Calculated properties

At the HSE06 level, Al2TaC3 [P-3m1] (on the lattice of Zr2TaC3) shows a calculated band gap Eg of 0.00 eV.
According to PBEsol, AgAuCuSbSe4 [P222] has a ρ_calc of 7.700 g cm⁻³, an avg. NN distance rNN of 2.567 angstrom, a lattice parameter a of 5.516 angstrom, a lattice parameter b of 5.554 angstrom, a lattice constant c of 5.673 angstrom and an average of the 4 shortest interatomic distances from the Se site of 2.683 angstrom.
According to MACE-MPA-0+D3(BJ) (machine-learned potential), ZnSc2GeO6 [P-3m1] (remark: without LO-TO splitting) has a highest phonon wavenumber at q = 0 (without LO–TO splitting) of 703 cm^-1.
At the rVV10 level, HfPtSSe3 [P3m1] (+1.5% biaxial strain in the (0001) plane) (remark: without LO-TO splitting) shows a highest phonon wavenumber at q = 0 (without LO–TO splitting) of 274 cm^-1.
According to PBEsol, NiWS4 [P2/c] has a lowest Γ-point phonon frequency excluding acoustic modes (imaginary reported as negative) of 27.84 cm^-1.
At the HSE06 level, LiPbF3 [R3m] shows a calculated band gap Eg of 5.59 eV.
According to r²SCAN+D4, ordered Al2Se1.5S1.5 [Cm] (+0.5% uniaxial strain along [001]) has a calculated direct band gap of 2.027 eV.
According to HSE06, MnZn3N [P4/mmm] has a calculated band gap Eg of 0.00 eV.
At the TM level, BeCdSeTe [Cc] shows an alloy formation enthalpy from the I-42d parent compounds Be2SeTe and Cd2SeTe of 14.86 meV per atom.
At the PBEsol level, RbLiZnO2 [I-4m2] shows a lowest Γ-point phonon frequency excluding acoustic modes (imaginary reported as negative) of 48.87 cm^-1.
At the HSE06 level, Ti6As [P-31m] shows a calculated band gap Eg of 0.00 eV.
According to PBEsol+DMFT, NiAu2AgIn [P3m1] has a calculated band gap Eg of 0.00 eV.
At the r²SCAN+D4 level, ordered In0.25Ga0.75N [R3m] shows an average volume per atom of 12.3 Å³/atom.
At the PET-OMat-S (machine-learned potential) level, Zn3Ag [Cmmm] (remark: without LO-TO splitting) shows a highest phonon wavenumber at q = 0 (without LO–TO splitting) of 187 cm^-1.
According to HISS, Sn3Te2Se [R32] (remark: without LO-TO splitting) has a highest phonon wavenumber at q = 0 (without LO–TO splitting) of 100 cm^-1.
At the PBEsol level, ordered AlP0.5Sb0.5 [R3m] (+2.25% uniaxial strain along [0001], other dimensions held) (remark: without LO-TO splitting) shows a highest phonon wavenumber at q = 0 (without LO–TO splitting) of 411 cm^-1.
At the LDA (VWN) level, NaCl-type SrO (at 16 GPa) (remark: doubtful) shows a directional harmonic mean hole mass ⟨1/mh*⟩⁻¹ of 0.912 m_e.
At the LDA level, NaLiSe [P4/nmm] shows a lowest Γ-point phonon frequency excluding acoustic modes (imaginary reported as negative) of 102.0 cm^-1.
According to r²SCAN, Cs4ZnP2 [R-3m] (-1.6% biaxial strain in the (0001) plane) has a lowest Γ-point phonon frequency excluding acoustic modes (imaginary reported as negative) of 35.28 cm^-1, a mean clamped-ion dielectric constant of 4.659 and a mean long-wavelength refractive index of 2.158.
According to HSE06, Ag4NiAu [P4/mmm] has a bulk elastic modulus of 109 GPa.
At the PET-OMat-S (machine-learned potential) level, Ti3CuRh2 [P4/mmm] shows an average volume per atom of 14.8 Å³/atom.
According to r²SCAN+SOC, WMoRu5Cu [Amm2] (on the lattice of WMoRu5Ag) has a calculated band gap Eg of 0.00 eV.
According to HSE06, famatinite-type Cu3AsSe4 (+1.6% uniaxial strain along [001]) has an average volume per atom of 21.7 Å³/atom.
According to PBEsol, Cu3Mn [R-3m] (remark: not the ground state) has a density of electronic states g(E) within roughly 0.2 eV on either side of the Fermi level of 0.618 states/eV per atom, an average vF of 3.817 10⁵ m/s, a spin polarization ratio near the Fermi energy of -26.19 %, a C11 of 264.5 GPa, a C12 of 117.9 GPa and a C13 of 66.24 GPa.